Simulation summary

DFT (r2SCAN) gives the Al–F complex (AlY–FO) in C-type yttrium oxide (+1 charge state, on the yttrium site with 6 oxygen neighbors between 2.25 and 2.33 Å) (remark: such values missed their lab check, which had only other elements) an initial-state Y 3d binding-energy shift from the perfect crystal (one atom 2.6 Å from the defect's centre) of 0.49 eV, an initial-state Y 3d binding-energy shift from the perfect crystal (one atom 2.7 Å from the defect's centre, the lower in value of 2 sorts there) of 0.54 eV, an initial-state Y 3d binding-energy shift from the perfect crystal (one atom 2.7 Å from the defect's centre, the higher in value of 2 sorts there) of 0.67 eV, an initial-state Y 3d binding-energy shift from the perfect crystal (one atom 4.1 Å from the defect's centre) of 0.54 eV, an initial-state Y 3d binding-energy shift from the perfect crystal (one atom 4.3 Å from the defect's centre) of 0.54 eV and an initial-state Y 3d binding-energy shift from the perfect crystal (one atom 4.7 Å from the defect's centre) of 0.02 eV.